First-principles data

When the reaction CCHCHCCHC* → CHCHCCHC* + C* on Mo/Si-terminated tetragonal MoSi2(110) is calculated with rev-vdW-DF2 (remark: this method missed its lab check; the barrier may be too low, as DFT didn't follow the whole path), the activation barrier from the adsorbed reactant is 1.53 eV. We ran optB88-vdW//rev-vdW-DF2 on the reaction AlH(N(CH3)3)* → Al(N(CH3)3)* + H* on Al-terminated NiAl(100) (remark: the same calculation in rev-vdW-DF2 missed its lab check) and found that its activation barrier from the adsorbed reactant is 0.29 eV. When the reaction Ir(EtCp)(cod)* → Ir(cyclo[CCH2CH2CHCHCH2CH2CH])(EtCp)* + H* on Ir(211) precovered with 7.7 NH per nm² (1.82 nm² cell, cod: 1,5-cyclooctadiene) is calculated with rev-vdW-DF2 (remark: this method missed its lab check on clean surfaces' barriers; an adsorbed state may be short-lived), the activation barrier from the adsorbed reactant is 0.99 eV. When HCHO* dissociation into CH2* + O* on the Ru(0001) surface at an acac coverage of 2.5 nm⁻² (1.59 nm² cell, acac: acetylacetonate) is calculated with RPBE//rev-vdW-DF2 (remark: the barrier may be too high, as the path starts above the reactants' lowest state), the activation barrier from the adsorbed reactant is 0.94 eV and the reverse activation barrier from the separately adsorbed products is 1.95 eV. When the reaction Cu(P(CH3)3)(Cp)* → Cu(P(CH3)3)* + (Cp)* on Al-terminated θ-CuAl2(001) precovered with 21.9 Cu per nm² (1.83 nm² surface supercell) is calculated with RPBE//rev-vdW-DF2 (remark: an adsorbate's ring lies on the surface, and has nearly left its metal; it may split as it lands; the layer has a lower arrangement that the search missed; the saddle has no imaginary mode on a rigid slab; the layer is metastable), the activation barrier from the adsorbed reactant is 0.04 eV. We ran r²SCAN+rVV10//rev-vdW-DF2 on the reaction MoCp(CO)2(NO)* → Mo(cyclo[CCHCHCHCH])(CO)2(NO)* + H* on Mo(321) precovered with 10.8 O per nm² (1.67 nm² surface supercell) (remark: the same calculation in rev-vdW-DF2 missed its lab check on clean surfaces' barriers; the barrier may be too high, as the path starts above the reactants' lowest state) and found that its activation barrier from the adsorbed reactant is 2.08 eV, its energy of the transition state relative to the gas-phase reactant is -1.56 eV and its energy of the transition state less that on the clean surface, both relative to the gas is 4.19 eV. We ran rev-vdW-DF2 on the reaction Ru(acac)2(CO)2* → Ru(CH3C(O)CC(CH3)O)(acac)(CO)2* + H* on Al-terminated RuAl(100) precovered with 1.9 CH3CH(CH2)CH3 per nm² (1.61 nm² cell, acac: acetylacetonate) (remark: this method missed its lab check on clean surfaces' barriers) and found that its activation barrier from the adsorbed reactant is 1.05 eV and its energy of the transition state less that on the clean surface, both relative to the gas is -0.11 eV. When BH3* → BH2* + H* on Rh(211) precovered with 1.7 hfac nm⁻² (1.78 nm² cell, hfac: hexafluoroacetylacetonate) is calculated with r²SCAN+rVV10//rev-vdW-DF2 (remark: the same calculation in rev-vdW-DF2 missed its lab check on clean surfaces' barriers; the layer has a lower arrangement that the search missed; the search may have missed a lower arrangement of the layer; the slab's lower magnetic state isn't used), the activation barrier from the adsorbed reactant is 0.27 eV and the reverse activation barrier from the separately adsorbed products is 0.68 eV. We ran RPBE//rev-vdW-DF2 on the reaction SiBr2Cl* → SiBrCl* + Br* on Si-terminated Mo5Si3(110) (remark: the saddle has no imaginary mode on a rigid slab; the saddle is mainly another motion than the bond's breaking) and found that its activation barrier from the adsorbed reactant is 0.09 eV. When C2H5* → CH3CH* + H* on Al/Cu-terminated η2-CuAl(001) (axes b < c < a) is calculated with optB88-vdW//rev-vdW-DF2 (remark: the same calculation in rev-vdW-DF2 missed its lab check), the activation barrier from the adsorbed reactant is 1.75 eV. We ran r²SCAN+rVV10//rev-vdW-DF2 on the reaction SiHCl3* → SiHCl2* + Cl* on Si-terminated CoSi2(111) precovered with 1.8 PF3 per nm² (1.12 nm² surface supercell) (remark: the same calculation in rev-vdW-DF2 missed its lab check on clean surfaces' barriers) and found that its activation barrier from the adsorbed reactant is 1.24 eV, its reverse activation barrier from the separately adsorbed products is 1.97 eV, its energy of the transition state relative to the gas-phase reactant is 0.75 eV and its energy of the transition state less that on the clean surface, both relative to the gas is 0.16 eV. We ran r²SCAN+rVV10//rev-vdW-DF2 on the reaction SiH3CH3* → CH3* + SiH3* on Ni/Si-terminated NiSi(111) precovered with 1.9 (EtCp) per nm² (1.54 nm² cell) (remark: the same calculation in rev-vdW-DF2 missed its lab check on clean surfaces' barriers; only an estimate, as no saddle converged) and found that its activation barrier from the adsorbed reactant is 0.82 eV, its reverse activation barrier from the separately adsorbed products is 2.11 eV and its energy of the transition state relative to the gas-phase reactant is 0.40 eV. We ran optB88-vdW//rev-vdW-DF2 on breakdown of Hf(NH2)F4 already adsorbed on Hf/N-terminated HfN(100) into HfF4* and NH2* (remark: the same calculation in rev-vdW-DF2 missed its lab check) and found that its activation barrier from the adsorbed reactant is 1.32 eV. We ran optB88-vdW//rev-vdW-DF2 on the decomposition of surface-bound Si3H8 to surface-bound SiH3SiHSiH3 and H on Si-terminated IrSi(011) (b < a < c) bearing an F precoverage of 5.1 per nm² (1.57 nm² surface supercell) (remark: the same calculation in rev-vdW-DF2 missed its lab check on clean surfaces' barriers; an adsorbed state may be short-lived; it may split as it lands; the saddle is mainly another motion than the bond's breaking) and found that its activation barrier from the adsorbed reactant is 0.08 eV. When Cl loss from SiClF3* to give SiF3* and Cl* on the Si-terminated (112) facet of tetragonal-phase WSi2 already carrying 9.6 F adatoms per nm² (1.24 nm² surface supercell) is calculated with optB88-vdW//rev-vdW-DF2 (remark: the same calculation in rev-vdW-DF2 missed its lab check on clean surfaces' barriers; the surface itself rearranges; the barrier may be too high, as the path starts above the reactants' lowest state; the layer rearranges into a higher form than its reference, and a lower one may exist; may include a further rebuilding of the surface), the activation barrier from the adsorbed reactant is 2.18 eV.